DFT results

L21 Pd$_{2}$TiSn, (211) facet; r2SCAN; specific surface energy 1.45 J/m^2
LuMg(NO$_{3}$)$_{5}$ in P1, no. 1, (001) facet; r2SCAN (remark: may be polar); specific surface energy 0.27 J/m^2
Mn$_{2}$RuO$_{6}$ in P4$_{2}$/mnm, no. 136, (100) facet; r2SCAN; specific surface energy 1.42 J/m^2
CaY$_{2}$S$_{4}$ in P2/m, no. 10, (10$\bar{1}$) facet; r²SCAN+rVV10; specific surface energy 0.70 J/m^2